First-principles data

We ran DFT-PBEsol on a neutral W vacancy (site 6 of 6) in HfTiW14 (Cmmm) (32-atom cell) and found that its DOS within ~0.4 eV of E_F is 0.565 states/eV per atom.
We ran TASK on tetragonal Mn6Fe6Pt2CoNi (I4mm) and found that its DOS within ~0.4 eV of E_F is 0.663 states/eV per atom, its spin polarization near the Fermi level is -62.60 % and its largest on-site spin moment is 3.882 Bohr magnetons.